DFT results

compound & space group & system & method & remark & result \\
\hline
hydroxylated α-cristobalite SiO2(101) (single silanols, 4.9 OH/nm²) & - & band of the Hf-Cl stretch of Cl bonded to Hf (one mode per cell) at the reacting site before the step O-HfCl2(OH)* + H2O → O-HfCl(OH)2* + HCl (earlier: HfCl4 binds at O-H and loses Cl as HCl, then H2O replaces the grafted group's Cl with OH, releasing HCl), 1.6 nm² supercell & r2SCAN+rVV10 & such values missed their lab check in r2SCAN+rVV10; less sure, as it couples to atoms that were held & harmonic frequency 374 1/cm; harmonic frequency with H replaced by D 374 1/cm \\
2H-MoS2 & P63/mmc & N on S's site next to N on S's site, 2H polytype, at the measured lattice, charge 0, D3h symmetry, local vibrational mode: the highest of 4, mainly a stretch of N-N & r²SCAN & the structure may be metastable in r2SCAN & harmonic vibrational frequency 761 1/cm; harmonic frequency with ¹⁵N substituted for ¹⁴N at both N atoms of the defect 736 1/cm \\
h-boron nitride & - & complex formed by a boron-on-nitrogen antisite defect and the hydrogen interstitial, at the measured lattice, charge 0, Cs symmetry, local vibrational mode: the only one, mainly a stretch of B-H & PBEsol & - & harmonic vibrational frequency 2275 1/cm \\
germanium (Ge) & - & complex formed by a gallium substitutional and a nitrogen substitutional, at the measured lattice, charge 0, C3v symmetry, local vibrational mode: the 2nd highest of 2 & HSE06 & - & harmonic vibrational frequency (64-site supercell, single k-point) 412 1/cm \\
β-Si3N4(0001) covered with NH2 (6.0 nm⁻²) and NH (6.0 nm⁻²) & - & band of the bend of SiH bonded to two Cl and N (mixed with the bend of NH bonded to two Si; the higher in wavenumber of 2 such; one mode per cell) at the reacting site after the step N-H* + SiHCl3 → N-SiHCl2* + HCl, 1.5 nm² supercell & r2SCAN+rVV10 & such values missed their lab check in r2SCAN+rVV10; the product may have lower forms & harmonic frequency 840 1/cm \\
AlN(10-10) surface with each top-layer Al capped by one OH and each top-layer N by one H & - & band of the O-H stretch of OH bonded to Al (one mode per cell) at the reacting site after the step O-H* + HfCl4 → O-HfCl3* + HCl, 0.9 nm² supercell & rev-vdW-DF2 & the product may have lower forms & harmonic frequency 3687 1/cm \\
otherwise hydrogen-saturated 2×1 silicon (001) surface & - & band of the antisymmetric deformation of GeH3 bonded to Si (mixed with the antisymmetric deformation of GeH3 bonded to Sn; 2 modes per cell) at the reacting site after the step Ge2H6(g) → GeH3* + GeH3* (at the two atoms of one dimer (bare Si and bare Sn)), 2.4 nm² supercell & PBEsol & the product may have lower forms & mean harmonic wavenumber weighted by IR intensity 840 1/cm \\
bare ruthenium (0001) substrate & - & band of the bend of CH bonded to two C and two Ru (mixed with the bend of CH bonded to two C and Ru; C-C stretch of CH bonded to two C and Ru; the 2nd highest in wavenumber of 3 such; one mode per cell) at the reacting site after the step RuCp2 → C10H9Ru* + H* (RuCp2 dissociates at a C-H bond of a ring), 1.0 nm² supercell & PBEsol & such values missed their lab check in r2SCAN+rVV10; the product may have lower forms & harmonic frequency 1011 1/cm \\
cubic diamond (carbon) & - & complex formed by the carbon self-interstitial and the carbon self-interstitial, charge -1, C1 symmetry, further mode above the host's phonon bands: the highest of 3, largest on a C with 4 C as neighbours & r²SCAN & - & harmonic vibrational frequency 1485 1/cm \\
clean Si0.25Ge0.75(001)-(2×1) surface & - & band of the antisymmetric deformation of CH3 bonded to Si (2 modes per cell) at the reacting site after the step SiH3CH3(g) → SiH2CH3* + H* (at the two atoms of one dimer (bare Si and bare Si)), 2.5 nm² supercell & PBEsol & the product may have lower forms & mean harmonic wavenumber weighted by IR intensity 1375 1/cm \\
bare Cu(110) & - & band of the rock of CH3 bonded to N (the highest in wavenumber of 4 such; one mode per cell) at the reacting site after the step SiMe3(NMe2) → SiMe3* + NMe2*, 1.1 nm² cell & PBEsol & such values missed their lab check in r2SCAN+rVV10; the product may have lower forms & harmonic frequency 1177 1/cm \\
zinc monoxide (ZnO) & - & complex formed by silicon replacing zinc and a zinc monovacancy, charge 0, C1 symmetry, local vibrational mode: the highest of 5 found about its light atoms, mainly a stretch of O-Si & HSE06 at r2SCAN's lattice & its lab check passed, but had no case like this; further local modes may be missing & harmonic vibrational frequency 950 1/cm \\
OH-covered monoclinic HfO2(-111) (2.3 terminal OH nm⁻², 2.3 bridging OH nm⁻²) & - & band of the Hf-N stretch of NH bonded to C and Hf (mixed with the skeletal bend at CH bonded to two C; bend of NH bonded to C and Hf; the higher in wavenumber of 2 such; one mode per cell) at the reacting site after the step OH* + aniline → NHPh* + H2O, 1.3 nm² supercell & r2SCAN+rVV10 & such values missed their lab check in r2SCAN+rVV10; the product may have lower forms & harmonic frequency 597 1/cm; harmonic frequency with H replaced by D 557 1/cm \\
bare molybdenum (110) substrate & - & band of the rock of CH3 bonded to Al and Mo (mixed with the rock of CH3 bonded to Al; the lower in wavenumber of 2 such; one mode per cell) at the reacting site after the step AlMe3 → AlMe2* + Me*, 1.1 nm² supercell & r2SCAN+rVV10 & such values missed their lab check in r2SCAN+rVV10; the product may have lower forms & harmonic frequency 576 1/cm \\
hafnium zirconate (HfZrO4) & Pc & complex formed by carbon replacing oxygen and strontium replacing hafnium, polar orthorhombic phase, Hf and Zr in alternate (001) planes, charge -2, at a 4-fold site of O, C1 symmetry, local vibrational mode: the only one, an asymmetric Zr-C-Hf stretch & RPBE at r2SCAN's lattice & its lab check passed, but had no case like this & harmonic vibrational frequency 866 1/cm \\
hydroxylated α-Al2O3(0001), with 15.3 bridging OH per nm² & - & band of the bend of CH bonded to two C (mixed with the skeletal bend at C bonded to two C and Si; the 8th highest in wavenumber of 9 such; one mode per cell) at the reacting site after the step O-H* + SiPh(OMe)3 → O-SiPh(OMe)2* + MeOH, 1.4 nm² cell & PBEsol & such values missed their lab check in r2SCAN+rVV10; the product may have lower forms & harmonic frequency 736 1/cm \\
amorphous InGaZnO4 with 6.9 OH per nm² & - & band of the symmetric Mo-O stretch of O bonded to Ga and Mo (mixed with the Ga-O stretch of O bonded to Ga and Mo; one mode per cell) at the reacting site after the step O-H* + O-MoO2Cl* → (O)2MoO2* + HCl (earlier: MoO2Cl2 binds at O-H and loses Cl as HCl), 1.2 nm² cell & rev-vdW-DF2 & such values missed their lab check in r2SCAN+rVV10; one small patch, and a learned potential made the glass; the product may have lower forms & harmonic frequency 798 1/cm \\
2H-tungsten(IV) sulfide & - & complex formed by chlorine replacing sulfur and the hydrogen interstitial, 2H polytype, at the measured lattice, charge -1, Cs symmetry, local vibrational mode: the 2nd highest of 5 & PBEsol & - & harmonic vibrational frequency 1289 1/cm \\
β-carborundum & - & complex formed by phosphorus replacing silicon and the hydrogen interstitial, 3C polytype, charge 0, C3v symmetry, local vibrational mode: the 2nd highest of 4 found about its light atoms & RPBE at r2SCAN's lattice & the defect has a further local mode, which wasn't calculated & harmonic vibrational frequency 1373 1/cm \\
aluminium arsenide (AlAs) & - & complex formed by silicon replacing aluminum and tellurium replacing arsenic, charge 0, C3v symmetry, local vibrational mode: the highest of 3, 2-fold degenerate, in a phonon gap & PBEsol at r2SCAN's lattice & its lab check passed, but had no case like this & harmonic vibrational frequency (64-site supercell, single k-point) 320 1/cm \\
indium monophosphide (InP) & - & complex formed by nitrogen replacing phosphorus and a phosphorus monovacancy, charge -1, C1 symmetry, local vibrational mode: the 2nd highest of 3 & HSE06 at r2SCAN's lattice & - & harmonic vibrational frequency (64-site supercell, single k-point) 463 1/cm \\
bare Ir(111) & - & band of the bend of CH bonded to two C and Ir (mixed with the bend of CH bonded to two C and Pt; the 2nd highest in wavenumber of 6 such; one mode per cell) at the reacting site after the step Pt(MeCp)Me3 → Pt(MeCp)Me2* + Me*, 1.0 nm² cell & rev-vdW-DF2 & such values missed their lab check in r2SCAN+rVV10; other bonds also changed, which the equation doesn't show; the product may have lower forms & harmonic frequency 1197 1/cm \\